Calculated properties

1. rhombohedral SrBi₃Fe₃TiO₁₂ (space group R3): HSE06 hybrid DFT HSE06 bulk modulus 108 GPa, modulus of rigidity from HSE06 47 GPa, HSE06 Young's modulus 123 GPa
2. rhombohedral AgSnSe₂ (silver tin diselenide) (space group R3̄m): HSE06 hybrid DFT HSE06 bulk modulus 64 GPa, modulus of rigidity from HSE06 27 GPa, HSE06 Young's modulus 71 GPa